Calculated properties

BaTiO3/BaZrO3 superlattice (perovskite structure, (110) orientation), 2 and 2 cation planes in turn, stress-free, space group Pma2, pseudocubic axes a ≤ b, single domain at 0 K and fixed strain
functional: PBEsol
remark: the same calculation in r2SCAN+rVV10 missed its lab check; the cell is polar, so this may be a frozen ferroelectric's response
lowest principal static permittivity: 32.8
middle principal static permittivity: 89.8
highest principal static permittivity: 108

8-formula-unit perovskite CaTiO3 cell containing 1 Bi and 1 Li in place of Ca atoms, lowest arrangement found, stress-free, space group Pm, pseudocubic axes a ≤ b ≤ c, single domain at 0 K and fixed strain
functional: PBEsol
remark: the same calculation in r2SCAN+rVV10 missed its lab check; the perovskite cell's tilts and polarity may come from its cation order; the cell is polar, so this may be a frozen ferroelectric's response; r2SCAN+rVV10 overestimates undoped CaTiO3's permittivity
lowest principal static permittivity: 51.8
middle principal static permittivity: 152
highest principal static permittivity: 191

perovskite BaZrO3 with 2 La for Ba and 1 Ba vacancy in 8 formula units, lowest arrangement found, stress-free, space group Pm, pseudocubic axes a ≤ b ≤ c, single domain at 0 K and fixed strain
functional: r2SCAN+rVV10 with PBEsol's Born charges and ε∞
remark: this method missed its lab check; a very soft mode makes the permittivity uncertain along one axis; the cell is polar, so this may be a frozen ferroelectric's response
lowest principal static permittivity: 34.7
middle principal static permittivity: 35.7
highest principal static permittivity: 63.1

TiO2 in the rutile structure with S occupying 1 of the O sites in 16 formula units, stress-free, space group Fmm2, the ideal rutile cell's axes a ≤ b, single domain at 0 K and fixed strain
functional: r2SCAN+rVV10 with PBEsol's Born charges and ε∞
remark: this method missed its lab check; the rutile cell can't hold a distortion that may lower it; the cell is polar, so this may be a frozen ferroelectric's response; undoped rutile TiO2 comes out much too soft
lowest principal static permittivity: 45.0
middle principal static permittivity: 361
highest principal static permittivity: 391

(Gd + Ta)-doped rutile TiO2 (16-f.u. cell, Ti sites substituted with 1 Gd and 1 Ta), lowest arrangement found, stress-free, space group Cm, the ideal rutile cell's axes a ≤ b, single domain at 0 K and fixed strain
functional: r2SCAN+rVV10 with PBEsol's Born charges and ε∞
remark: this method missed its lab check; the rutile cell can't hold a distortion that may lower it; a very soft mode makes the permittivity uncertain along one axis; functionals disagree on how polar it is; the cell is polar, so this may be a frozen ferroelectric's response; undoped rutile TiO2 comes out much too soft
lowest principal static permittivity: 172
middle principal static permittivity: 290
highest principal static permittivity: 385

rock-salt MgO with 2 Zr for Mg and 2 Mg vacancies per 16 formula units, lowest arrangement found, stress-free, space group C2/m, pseudocubic axes a ≤ b ≤ c, single domain at 0 K and fixed strain
functional: PBEsol
remark: the same calculation in r2SCAN+rVV10 missed its lab check; r2SCAN+rVV10 misses the rise in permittivity seen in real (Be,Mg)O films
lowest principal static permittivity: 10.6
middle principal static permittivity: 14.4
highest principal static permittivity: 15.9

8-formula-unit CaTiO3 perovskite supercell with 2 Na substituted for Ca and 2 Ta for Ti, one quasi-random cell, stress-free, space group P1, pseudocubic axes a ≤ b ≤ c, single domain at 0 K and fixed strain
functional: LDA
remark: the same calculation in r2SCAN+rVV10 missed its lab check; the perovskite cell's tilts and polarity may come from its cation order; the cell is polar, so this may be a frozen ferroelectric's response; r2SCAN+rVV10 overestimates undoped CaTiO3's permittivity
lowest principal static permittivity: 59.4
middle principal static permittivity: 113
highest principal static permittivity: 161

8-formula-unit SrTiO3 perovskite supercell with 1 Nd substituted for Sr and 1 Al for Ti, one quasi-random cell, stress-free, space group P1, pseudocubic axes a ≤ b ≤ c, single domain at 0 K and fixed strain
functional: r2SCAN+rVV10 with PBEsol's Born charges and ε∞
remark: this method missed its lab check; the cell is polar, so this may be a frozen ferroelectric's response; omits the quantum motion that keeps real SrTiO3 non-polar
lowest principal static permittivity: 137
middle principal static permittivity: 206
highest principal static permittivity: 225

8-formula-unit CaTiO3 perovskite supercell with 4 Na substituted for Ca and 4 Nb for Ti, one quasi-random cell, stress-free, space group P1, pseudocubic axes a ≤ b ≤ c, single domain at 0 K and fixed strain
functional: PBEsol
remark: the same calculation in r2SCAN+rVV10 missed its lab check; the perovskite cell's tilts and polarity may come from its cation order; the cell is polar, so this may be a frozen ferroelectric's response; r2SCAN+rVV10 overestimates undoped CaTiO3's permittivity
lowest principal static permittivity: 91.5
middle principal static permittivity: 124
highest principal static permittivity: 191

8-formula-unit BaTiO3 perovskite supercell with 1 La substituted for Ba and 1 N for O, lowest arrangement found, stress-free, space group Cm, pseudocubic axes a ≤ b ≤ c, single domain at 0 K and fixed strain
functional: r2SCAN+rVV10 with PBEsol's Born charges and ε∞
remark: this method missed its lab check; the cell is polar, so this may be a frozen ferroelectric's response
lowest principal static permittivity: 37.6
middle principal static permittivity: 96.1
highest principal static permittivity: 144

8-formula-unit BaZrO3 perovskite supercell with 1 Zn substituted for Zr and 2 La for Ba, lowest arrangement found, stress-free, space group P1, pseudocubic axes a ≤ b ≤ c, single domain at 0 K and fixed strain
functional: r2SCAN+rVV10 with PBEsol's Born charges and ε∞
remark: this method missed its lab check; the cell is polar, so this may be a frozen ferroelectric's response
lowest principal static permittivity: 38.1
middle principal static permittivity: 39.7
highest principal static permittivity: 49.5